Task: estimate the r²SCAN result for a Li3OsO4(010) slab in C2/m (5.8 Å thin film) (remark: not the ground state).
Answer: average nearest-neighbor distance ⟨d_NN⟩ 1.887 Å, slab thickness between the outermost nuclei 6.633 Å and shortest interatomic distance d_min 1.736 Å

Q: What does HSE give for a Sc2CrF8(110) slab in C2/m (5.1 Å thin film)?
A: The average nearest-neighbor distance ⟨d_NN⟩ is 1.926 Å, the slab thickness between the outermost nuclei is 5.727 Å and the shortest interatomic distance d_min is 1.808 Å.

Task: estimate the HSE result for a Cs2Ga2As2O(110) slab in C2/m (11.4 Å thin film).
Answer: average nearest-neighbor distance ⟨d_NN⟩ 2.414 Å, slab thickness between the outermost nuclei 11.30 Å and shortest interatomic distance d_min 1.819 Å

Task: estimate the r²SCAN result for a Zr3Ti3Ge2Si(10-10) slab in P-62m (18.2 Å thin film).
Answer: average nearest-neighbor distance ⟨d_NN⟩ 2.665 Å, slab thickness between the outermost nuclei 16.73 Å and shortest interatomic distance d_min 2.518 Å

Q: What does r²SCAN give for a Zr6NbRh5(001) slab in Immm (13.7 Å thin film)?
A: The average nearest-neighbor distance ⟨d_NN⟩ is 2.777 Å, the slab thickness between the outermost nuclei is 11.66 Å and the shortest interatomic distance d_min is 2.652 Å.

Task: estimate the GGA-PBEsol result for a (100)-oriented slab of PdAu2Sn6 (about 10 Å thick, orientation given in the ordered crystal's axes, with indium in place of the outermost tin).
Answer: average nearest-neighbor distance ⟨d_NN⟩ 2.742 Å, geometric thickness (center to center of the outermost atoms) 9.346 Å and separation between a replacement atom and the closest atom in the rest of the thin film 2.740 Å

Task: estimate the r²SCAN result for a Ta2Mo(110) slab in I4/mmm (11.3 Å thin film).
Answer: average nearest-neighbor distance ⟨d_NN⟩ 2.717 Å, slab thickness between the outermost nuclei 9.063 Å and shortest interatomic distance d_min 2.663 Å

Task: estimate the r²SCAN result for a V3Cu(010) slab in Cmmm (3.9 Å thin film).
Answer: average nearest-neighbor distance ⟨d_NN⟩ 2.376 Å, slab thickness between the outermost nuclei 1.942 Å and shortest interatomic distance d_min 2.321 Å

Q: What does r²SCAN give for an Ir2MnTe6(010) slab in C2/m (4.0 Å thin film)?
A: The average nearest-neighbor distance ⟨d_NN⟩ is 2.558 Å, the slab thickness between the outermost nuclei is 3.259 Å and the shortest interatomic distance d_min is 2.519 Å.

Q: What does r²SCAN give for a LaRuPdSi2(100) slab in I-4m2 (6.2 Å thin film)?
A: The average nearest-neighbor distance ⟨d_NN⟩ is 2.520 Å, the slab thickness between the outermost nuclei is 4.492 Å and the shortest interatomic distance d_min is 2.335 Å.

Task: estimate the HSE result for a MgTiN2(11-20) slab in R-3m (7.5 Å thin film).
Answer: average nearest-neighbor distance ⟨d_NN⟩ 2.010 Å, slab thickness between the outermost nuclei 5.983 Å and shortest interatomic distance d_min 1.918 Å

Q: What does r²SCAN give for a ZrIn2Ga(100) slab in I4/mmm (8.2 Å thin film)?
A: The average nearest-neighbor distance ⟨d_NN⟩ is 2.916 Å, the slab thickness between the outermost nuclei is 6.553 Å and the shortest interatomic distance d_min is 2.820 Å.